DFT results

formula & system & functional & remark & harmonic normal-mode frequency [cm⁻¹] & anharmonic wavenumber estimated from a Morse potential [cm⁻¹] & harmonic frequency with H replaced by D [cm⁻¹] \\
\hline
α-cristobalite SiO$_{2}$(101) with a single-silanol density of 4.9 nm⁻² & band of the O-H stretch of OH bonded to Si (one mode per cell) at the reacting site before the step O-SiMe3* + GaMe3 → O-GaMe2* + SiMe4 (earlier: SiMe3(NMe2) binds at O-H and loses NMe2 as HNMe2), simulation cell of 1.6 nm² & r2SCAN+rVV10 & such values missed their lab check in r2SCAN+rVV10 & 3783 & 3594 & 2755 \\